Computed values

Formula, Theory, Remark, Binding energy of the free neutral atom to the sheet (positive if bound) [eV]
Pd adatom on freestanding monolayer 1T-SnSe2, HSE06, "the adatom has sunk in, nearly as a split interstitial; not checked against measurements", 2.95
Cr adatom on freestanding monolayer 1T-SnS2, rev-vdW-DF2, "the adatom has sunk in, nearly as a split interstitial; not checked against measurements", 3.70
Hf adatom on freestanding monolayer 1T-HfS2, rev-vdW-DF2, depends on the cell's size; not checked against measurements, 5.16